Cu2HgSnTe2S2 in C2, No. 5 was studied in DFT (r2SCAN), where its density ρ equals 6.24 g/cc, its energy relative to competing phases equals 55 meV per atom and its E_coh per atom equals 3.00 eV/atom.
Within r²SCAN+rVV10, a neutral missing silver atom (v_{Ag}) in Ag3BiSe4 in C2/m, No. 12 is found to have a total magnetic moment difference (cell with one vacancy minus perfect cell) of 0.00 μB.